Calculated properties

the gas-phase dissociative ionization e⁻ + SO → S + O⁺ + 2 e⁻; PBE0-D3(BJ)//ωB97X-D3(BJ) (remark: not checked against measurements); 0 K thermochemical threshold energy 19.23 eV
gas-phase ion-pair formation e⁻ + Mo(NMe2)2 → Mo(NMe2)⁺ + NMe2⁻ + e⁻; ωB97M-V//ωB97X-D3(BJ) (remark: not checked against measurements); 0 K thermochemical threshold energy 8.79 eV
gas-phase dissociative electron attachment e⁻ + MgCl(OtBu) → Mg(OtBu)⁻ + Cl; B2GP-PLYP-D3(BJ)//ωB97X-D3(BJ) (remark: not checked against measurements); 0 K thermochemical threshold energy 3.57 eV
gas-phase DEA channel CoI(CO)₂ + e⁻ → CoI(CO)⁻ + CO; r2SCAN-D4//ωB97X-D3(BJ) (remark: not checked against measurements); 0 K thermochemical threshold energy -0.75 eV
the gas-phase dissociative electron attachment e⁻ + ReO2Br → ReO2 + Br⁻; PBE0-D3(BJ)//ωB97X-D3(BJ) (remark: not checked against measurements); 0 K thermochemical threshold energy 0.81 eV
the gas-phase dissociative ionization e⁻ + GeH2(NCMe) → GeH(NCMe) + H⁺ + 2 e⁻, NCMe: acetonitrile; PBE0-D3(BJ)//ωB97X-D3(BJ) (remark: not checked against measurements); 0 K thermochemical threshold energy 16.42 eV
gas-phase dissociative ionization e⁻ + SnH3(iPr) → SnH3 + iPr⁺ + 2 e⁻; PBE0-D3(BJ)//ωB97X-D3(BJ) (remark: not checked against measurements); 0 K thermochemical threshold energy 9.82 eV
As⁺ production in the gas phase through e⁻ + AsN → As⁺ + N + 2e⁻, parent molecule: arsenic mononitride; r2SCAN-D4//ωB97X-D3(BJ) (remark: an atom's spin-orbit lowering may be too small); 0 K thermochemical threshold energy 14.58 eV